Formula & Symmetry & Case & Functional & Total spin magnetic moment of the cell [μ_B] & Largest atomic spin magnetic moment [μ_B] \\
\hline
GeSi₅C₅Sn & P3 & vanadium replacing Si (site 1 of 3), 1 in 15 & DFT-LDA & 1 & 0.855 \\
Mo₂N₃ & Cm & neutral N self-interstitial, 30-atom cell & r2SCAN meta-GGA & 0.958 & 0.359 \\